Calculated properties

crystal	case	method	remark	momentum-transport cross section for collisions at 100 eV [Å²]	momentum-transport cross section for collisions at 300 eV [Å²]	momentum-transport cross section for collisions at 1000 eV [Å²]	momentum-transport cross section for collisions at 3000 eV [Å²]
pair of neutral I and Hg atoms in vacuum	CM-frame energies, classical scattering off the repulsive wall of the lowest electronic state found	scalar-relativistic MP2	not checked against measurements	5.98	3.97	2.32	1.29
pair of neutral Y and Cd atoms in vacuum	CM-frame energies, classical scattering off the repulsive wall of the lowest electronic state found	scalar-relativistic LDA	not checked against measurements	5.01	3.15	1.80	0.952
pair of neutral V and Mn atoms in vacuum	CM-frame energies, classical scattering off the repulsive wall of the lowest electronic state found	scalar-relativistic LDA	not checked against measurements	2.69	1.74	0.983	0.497
an isolated pair of neutral Nb and Ru atoms	lowest electronic state found, classical scattering by the repulsive part of the potential, by centre-of-mass energy	scalar-relativistic CCSD(T)	not checked against measurements; less sure, as one determinant describes the pair poorly	4.34	2.96	1.75	0.930